DFT results

| formula | symmetry | system | theory | remark | magnetic moment per atom [μB/atom] |
|---|---|---|---|---|---|
| CoRhMnSi | F4̄3m | (110) facet, film 6.1 angstroms in thickness | r2SCAN | - | 1.30 |
| Co₂IrNiTi₈ | I4/mmm | - | SOGGA | - | 0.04 |
| Fe₅Cr₃V | Imm2 | - | r2SCAN | doubtful | 1.03 |
| MnCa₂O₄ | Pbam | - | r2SCAN | - | 0.43 |
| V₄SbSe₈ | F4̄3m | (001) facet, film 15.3 angstroms in thickness | PBEsol | - | 0.30 |
| Ga₄Ti₂Tb | I4/mmm | - | PBEsol | - | 0.85 |
| TiNaCs₂F₆ | Fm3̄m | (110) facet, film 6.2 angstroms in thickness | HSE06 | - | 0.10 |
| Mn₂Sc₂CSi₂ | I4/mmm | (100) facet, film 3.8 angstroms in thickness | HSE06 | - | 1.14 |